Zn$_3$SSe$_2$ (Cmc2$_1$), (100) facet, film thickness 17.6 Å by r2SCAN → surface energy 0.39 J/m2
Pb$_3$S$_2$Se (Immm), (010) facet, film thickness 9.0 Å by PET-MAD-S 1.6 (machine-learned potential) → surface energy 0.32 J/m2
In2GaAl2P5 (Cm), (010) surface, 6.0 Å film by PET-OMAD-S (machine-learned potential) → surface energy 0.88 J/m2
MnFePdNi (Pmm2), (110) surface, 4.3 Å film by PBEsol → surface energy 1.93 J/m2
stage-1 LiC$_6$, (10$\bar{1}$0) facet, film thickness 3.7 Å by SevenNet-l3i5 (machine-learned potential) → surface energy 3.06 J/m2
PdCoOSe (R3m), (11-20) surface, 6.3 Å film by PBE → surface energy 0.54 J/m2
CoCu2 (I4/mmm), (110) surface, 3.5 Å film by revPBE (remark: doubtful: it includes the strain energy of another functional's geometry) → surface energy 1.78 J/m2
GaAl$_2$P$_3$ (P3m1), (11$\bar{2}$0) facet, film thickness 5.8 Å by PBEsol (remark: doubtful: it includes the strain energy of another functional's geometry) → surface energy 1.04 J/m2
TiVW$_2$N$_2$ (Imm2), (100) facet, film thickness 4.2 Å by PET-OMAD-S (machine-learned potential) → surface energy 1.86 J/m2
fluorite-type CoSi$_2$ (Fm$\bar{3}$m), (111) facet, film thickness 12.4 Å by PBEsol (remark: doubtful: it includes the strain energy of another functional's geometry) → surface energy 1.68 J/m2
Ti$_2$CoAl$_3$ (P4mm), (110) facet, film thickness 4.1 Å by MACE-MPA-0 (machine-learned potential) → surface energy 1.57 J/m2
MgGeN2 (R3m), (11-20) surface, 9.6 Å film by PBEsol → surface energy 1.22 J/m2
TlPb (R$\bar{3}$m), (11$\bar{2}$0) facet, film thickness 8.6 Å by LDA → surface energy 0.53 J/m2
TiGe$_2$O$_6$ (C2), (001) facet, film thickness 5.9 Å by PBE+U (remark: doubtful: it includes the strain energy of another functional's geometry) → surface energy 1.38 J/m2
HfZrCN (P3m1), (11$\bar{2}$0) facet, film thickness 6.4 Å by PET-MAD-S 1.6 (machine-learned potential) → surface energy 2.93 J/m2
ZnTe (P6$_4$22), (10$\bar{1}$0) facet, film thickness 13.5 Å by PBE (remark: doubtful: it includes the strain energy of another functional's geometry) → surface energy 0.32 J/m2; vs experiment: ZnTe (F-43m): surface energy 0.56 J/m² ((110) face, fracture energy, fracture experiments)
Mg$_2$SnSiN$_4$ (I$\bar{4}$), (100) facet, film thickness 9.5 Å by LDA (remark: doubtful: it includes the strain energy of another functional's geometry) → surface energy 3.14 J/m2
Li$_2$AgAl (F$\bar{4}$3m), (110) facet, film thickness 6.6 Å by PBE+D4 (remark: doubtful: it includes the strain energy of another functional's geometry) → surface energy 1.07 J/m2
C11b Cr$_2$Al, (100) facet, film thickness 8.9 Å by PBE (remark: doubtful) → surface energy 2.83 J/m2
Si$_2$CGe (P3m1), (11$\bar{2}$0) facet, film thickness 7.0 Å by PET-OMAD-S (machine-learned potential) → surface energy 0.61 J/m2
cuprostibite (Cu$_2$Sb), (100) facet, film thickness 5.9 Å by PET-MAD-S 1.6 (machine-learned potential) → surface energy 0.93 J/m2
zinc-blende GaSb (F$\bar{4}$3m), (110) facet, film thickness 17.1 Å by LDA → surface energy 0.65 J/m2
trigonal Te (P3121), (0001) surface, 6.0 Å film by PBEsol+D3(BJ) (remark: doubtful: it includes the strain energy of another functional's geometry) → surface energy 0.62 J/m2
GaAl$_2$ (C2/m), (100) facet, film thickness 14.0 Å by r2SCAN+D3(BJ) (remark: doubtful: it includes the strain energy of another functional's geometry) → surface energy 0.88 J/m2
TaWO4 (I41md), (110) surface, 9.8 Å film by r2SCAN (remark: doubtful: it includes the strain energy of another functional's geometry) → surface energy 1.45 J/m2
Sr2CN2Cl2 (C2/m), (010) surface, 4.2 Å film by PBEsol → surface energy 0.39 J/m2
Sc$_4$CdPb (P$\bar{6}$m2), (11$\bar{2}$0) facet, film thickness 10.0 Å by CHGNet 0.3.0 (machine-learned potential) → surface energy 0.61 J/m2
2H delafossite AuAlO$_2$, (11$\bar{2}$0) facet, film thickness 4.4 Å by MACE-MPA-0 (machine-learned potential) → surface energy 1.24 J/m2
B31 NiSi, (001) facet, film thickness 8.4 Å by LDA → surface energy 2.47 J/m2
galena (PbS) (Fm$\bar{3}$m), (001) facet, film thickness 5.9 Å by PET-OMat-S (machine-learned potential) → surface energy 0.09 J/m2
GaAl4AsSb4 (P1), (010) surface, 4.3 Å film by r2SCAN → surface energy 0.54 J/m2
orthorhombic LiInSe$_2$, (010) facet, film thickness 17.1 Å by PBEsol+D3(BJ) (remark: doubtful: it includes the strain energy of another functional's geometry) → surface energy 0.58 J/m2